DFT results

With optB88-vdW//rev-vdW-DF2, we obtain for the reaction NiCp(NO)(g) + 4 SiH2I2(g) → NiSi2(s) + CpH(g) + 2 SiI4(g) + 7/2 H2(g) + NO(g) (remark: this method missed its lab check, putting depositions too far uphill) a reaction energy (electronic) of -0.18 eV, a Gibbs free energy change at 200 °C for gaseous reactants and products each at 1 bar of -1.34 eV, a Gibbs free energy change at 300 °C for gaseous reactants and products each at 1 bar of -1.56 eV and a Gibbs free energy change at 400 °C for gaseous reactants and products each at 1 bar of -1.78 eV. With r²SCAN, we obtain for an O atom (bonded to 2 In and 1 Zn; 3.56 Å from the defect) at an O vacancy holding two H (charge +2; as one H on metal and a hydroxyl; the missing O was bonded to 2 In and 2 Zn; nearest metals In at 2.2 Å, In at 2.6 Å, Zn at 2.7 Å, Zn at 3.0 Å and In at 3.8 Å) in amorphous phase of In-Ga-Zn-O with 2:1:2 cation stoichiometry (remark: such values missed their lab check; a learned potential made the glass; the structure isn't a minimum in HSE06) a NQCC C_Q for ¹⁷O of 5.79 MHz and an asymmetry parameter η of the electric field gradient tensor of 0.43. With rev-vdW-DF2, we obtain for RuCp2 adsorbed on Ru(0001) precovered with 1.3 (Cp) per nm² (1.59 nm² cell) (remark: this method missed its lab check on clean surfaces; it binds differently on the clean surface) a change in adsorption energy relative to the clean surface (positive = weaker binding) of 0.43 eV. Calculations on diffusion of subsurface N toward the Ir(111) surface (6 N* per cell, areal density 10.3 nm⁻², weakest-binding N emerging from its minimum-energy site ≤ 2.15 Å deep to its minimum-energy surface site, other N* staying adsorbed) with r²SCAN+rVV10 on rescaled rev-vdW-DF2 geometries (remark: not checked against measurements) yield an overall classical barrier height (ZPE excluded) of 2.03 eV. Calculations on Hf(MeCp)(NH3) adsorbed on Hf/N-terminated HfN(100) with rev-vdW-DF2 (remark: the program warned about an electronic state) yield a sum of net atomic Bader charges over the adsorbate of 0.27 e, a work-function difference between the surface with and without the adsorbate, one adsorbate per 1.03 nm² of -0.49 eV and a highest unscaled harmonic adsorbate frequency ω_max of 3321 1/cm. Calculations on SiI3 on Si-terminated tetragonal WSi2(112) with RPBE//rev-vdW-DF2 (remark: the same calculation in rev-vdW-DF2 missed its lab check) yield a formation energy (gas-phase references: HI, SiH4, H2) of -2.43 eV. With scalar-relativistic r²SCAN, we obtain for an isolated Mn⁰–Hf⁰ atom pair (spin treatment: unrestricted, state: lowest found) an expectation value of the S² operator with the atoms 1.3 Å apart of 0.75, an expectation value of the S² operator with the atoms 1.4 Å apart of 0.75, an expectation value of the S² operator with the atoms 1.5 Å apart of 0.76, an expectation value of the S² operator with the atoms 1.6 Å apart of 1.03, an expectation value of the S² operator with the atoms 1.8 Å apart of 1.28 and an expectation value of the S² operator with the atoms 2 Å apart of 4.35. With detailed balance with unit sticking on r²SCAN+rVV10//rev-vdW-DF2, we obtain for TaCl4* on Si-terminated TaSi2(10-12) (remark: the same calculation in rev-vdW-DF2 missed its lab check on binding energies; some starts fell apart, so it may be short-lived) a log10(kd/s⁻¹) for desorption at 200 °C of -7.6, a log10(kd/s⁻¹) for desorption at 300 °C of -3.1 and a log10(kd/s⁻¹) for desorption at 400 °C of 0.0. With scalar-relativistic r²SCAN, we obtain for an isolated pair of neutral As and Lu atoms (lowest electronic state found, classical scattering by the repulsive part of the potential, Lu striking As at rest, by laboratory energy) (remark: not checked against measurements) a nuclear contribution to the stopping cross section at 334 eV of 648 eV Å², a nuclear contribution to the stopping cross section at 1001 eV of 1240 eV Å², a nuclear contribution to the stopping cross section at 3335 eV of 2340 eV Å² and a nuclear contribution to the stopping cross section at 10006 eV of 3930 eV Å². With HSE06-D3(BJ)//r²SCAN+rVV10 with a CCSD(T) cluster correction, we obtain for the etch step (*Si)GeF3 + F(g) → *Si• + GeF4(g) (F• breaking the last Ge-Si back bond, from the Ge side; once the site has reacted with 2 F2; Ge in place of the reacting Si atom) on mono-F-terminated Si(100)-(2×1) (one F bonded to each dimer atom) (cell area 1.18 nm²) (remark: not checked against measurements) a reaction energy at infinite separation of both reactants and products of -2.90 eV. With B3LYP-D4/C-PCM, we obtain for the second intermediate in the aqueous cleavage of the Si-Si bond of SiH(OH)-Si on an edge of a ten-atom cage cut from silicon and capped with H, as on a (100) face (a cluster model of silicon) by HF (3 further explicit waters, etchant at 1 mol/L, associative path; at this point: with the bond broken and a new group on the center) a Si–Si distance to the leaving group of 4.247 Å, a length of the new Si-F bond of 1.636 Å and a bond angle between the newly attached and departing groups of 111 degrees. Calculations on the second activated complex formed as HF acts with H3O⁺ to break the Sn–O bond of Sn(OH)3-OSn(OH)3 (a cluster mimicking SnO2) in aqueous solution (3 further explicit waters, etchant at 1 mol/L, its parts already together, a path on which the metal first binds the new group; at this point: Sn-O breaks) with ωB97M-V/SMD//B3LYP-D4 yield a WBI(Sn–O_leaving) of 0.05, a partial charge on the central Sn from IAO population analysis of 2.03 e and a q_IAO(leaving O) of -0.92 e. With rev-vdW-DF2 on r²SCAN+rVV10 geometries, we obtain for the reaction Si-C + HBr → Si-Br + H-C of one molecule with one Si-C bond in hydrogenated amorphous silicon carbon nitride (SiCN:H) with 39 at.% H (model composition Si36N22C28H54) (a single typical 1.87 Å bond between the attacked Si (bound to 1 N, 3 C) and the leaving C (bound to 2 H, 2 Si, angles to the bond 105°, 113°, 117°)) (remark: barely checked against measurements; the glass is a bond-switching model; other bonds change too; probably about 0.2 eV too low, to judge by coupled cluster on molecules; the highest of 2 saddles) a transition-state energy relative to the gas-phase molecule and pristine glass of 1.89 eV and an activation energy relative to the molecule's lowest-energy state next to the bond of 2.33 eV. Calculations on tricarbonyl(cycloheptatriene)molybdenum adsorbed on amorphous Al2O3 with 7.2 OH per nm² (1.11 nm² cell) with transition-state theory on HSE06-D3(BJ)//r²SCAN+rVV10 (remark: not checked against measurements; one patch of a glass that a learned potential made; the slab has a lower form) yield an Arrhenius desorption activation energy of the intact molecule at 250 °C of 1.08 eV, a log10 of the molecular desorption rate constant in s⁻¹ at 150 °C of 6.0, a log10 of the molecular desorption rate constant in s⁻¹ at 250 °C of 8.4, a log10 of the molecular desorption rate constant in s⁻¹ at 350 °C of 10.1 and a log10 of the molecular desorption rate constant in s⁻¹ at 450 °C of 11.3. Calculations on Co substituting for Si at the coincidence interface of B20 CoSi(001) with Ti(0001) (one antisite per 1.15 nm² of interface, 6:15 surface-cell match, rotation angle 0°, Ti under 3.4% and -0.5% in-plane strain) with RPBE (remark: the same calculation in r2SCAN missed its lab check; an idealized interface, with no sites tried inside the Ti; the partner has distorted; a lower structure may exist; the interface was relaxed in a higher electronic state; the conductor would break within itself first) yield a work-of-separation change per antisite atom, Rice–Wang, CoSi fracture surface (embrittling if negative) of 0.27 eV. Calculations on MoPt2-type Ni2V with RPBE + Boltzmann transport (remark: the same calculation in r2SCAN missed its lab check) yield a phonon-limited electrical resistivity along a at 373 K of 14.4 μΩ-cm, an electron-phonon resistivity at 373 K along [010] of 19.1 μΩ-cm, a ρph along the c axis at 373 K of 59.1 μΩ-cm and an average electrical resistivity over crystal directions at 373 K, phonon scattering only of 21.6 μΩ-cm. Calculations on the gas-phase reaction Si(OtBu)4 + H2S → Si(OtBu)3(SH) + tBuOH with r²SCAN-D4//ωB97M-V (remark: not checked against measurements; the barrier from the reactants' complex may be much higher) yield a ΔH‡ (298 K), one step, relative to separated reactants of 161.8 kJ/mol. Calculations on a Cl atom (in Cl2MoO; bonded to Mo, and to W of the surface) of the adsorbed product of the step MoO2Cl2 → MoOCl2* + O* on pristine tungsten (110) substrate (areal coverage of 0.88 per square nanometer) with r²SCAN ΔSCF on r²SCAN+rVV10 geometries (remark: not checked against measurements; the product may have lower forms) yield a Cl 2p3/2 CLS vs. Mo-bonded Cl in gas-phase MoO2Cl2 (WF of the adsorbate-free surface added) of -3.02 eV, a Cl 2p3/2 initial-state shift vs. Mo-bound Cl in MoO2Cl2(g), adsorbate-free surface work function added of -0.35 eV and an electronic relaxation part of the work-function-corrected chlorine 2p3/2 XPS shift vs. Cl attached to Mo in MoO2Cl2 vapour (Φ of the adsorbate-free surface added) of -2.67 eV. With r²SCAN + transition-state theory with a kT/h prefactor, we obtain for an N dangling bond (backed by two Al and one Ga) near the interface of Si3N4 on the polar faces of Al0.25Ga0.75N (0.8 Å into the Al0.25Ga0.75N from interface 2, the N face, (000-1), of Al0.25Ga0.75N against Si3N4, total charge 0, reaction: N-H + H′2 → N-H′ + HH′) (remark: one path at one site in one model; an end point may not be fully relaxed; more than one step, with one saddle converged; not checked against measurements) an order of magnitude, log10(k/s⁻¹), of the forward rate with zero-point vibrational energy correction at 125 °C of 3.9 and an order of magnitude, log10(k/s⁻¹), of the forward rate with zero-point vibrational energy correction at 400 °C of 7.8. With PBEsol (partly with r²SCAN force constants) + T-matrix and Boltzmann transport, we obtain for substitutional O on the N site (ON) in wurtzite AlN (1×10²⁰ cm⁻³ of defects in the +1 charge state, neglecting phonon-carrier scattering) (remark: the same calculation in r2SCAN missed its lab check on dopants that give free carriers) an average defect scattering rate of 2 THz phonons from mass contrast alone of 0.00071 ns⁻¹, an average defect scattering rate of 3 THz phonons from mass contrast alone of 0.0036 ns⁻¹, an average defect scattering rate of 4 THz phonons from mass contrast alone of 0.012 ns⁻¹, an average defect scattering rate of 6 THz phonons from mass contrast alone of 0.075 ns⁻¹, an average defect scattering rate of 8 THz phonons from mass contrast alone of 0.26 ns⁻¹ and an average defect scattering rate of 12 THz phonons from mass contrast alone of 0.16 ns⁻¹. With scalar-relativistic r²SCAN, we obtain for an isolated Sc⁰–Y⁰ atom pair (lowest electronic state obtained, classical binary collision, repulsive part of the potential only, yttrium on scandium at rest, incident energy in the lab frame) (remark: not checked against measurements) a nuclear contribution to the stopping cross section at 298 eV of 549 eV Å², a nuclear contribution to the stopping cross section at 893 eV of 999 eV Å², a nuclear contribution to the stopping cross section at 2978 eV of 1720 eV Å² and a nuclear contribution to the stopping cross section at 8933 eV of 2490 eV Å². Calculations on gaseous SiCl2(NHtBu) (name: (tert-butylamido)dichlorosilicon) with ωB97X-D3(BJ) yield a highest Hirshfeld-partitioned spin population at a single Cl center of 0.13 and a Hirshfeld spin population on the tert-butylamido ligand of 0.13. Calculations on cubic InAs (F-43m, No. 216) (under uniaxial tension along [110], all other stress components relaxed) with GGA-PBEsol (remark: not checked against measurements) yield an engineering tensile strain at peak stress of 18.9 %. With LDA, we obtain for polar orthorhombic (Pca21) ZrO2 with Ce on 6.25% of the cation sites ((111) film, 0% biaxial strain, one Zr30Ce2O64 SQS) (remark: not checked against measurements) a mean static dielectric constant at fixed strain of 26.0, an εzz^S (static, z along the film normal) of 26.1, a mean high-frequency relative permittivity of 5.66, a κ along the long axis a (static, fixed strain) of 22.3, a κ along b (static, fixed strain) of 28.0 and a static relative permittivity εr along the polar c-axis at constant strain of 27.9.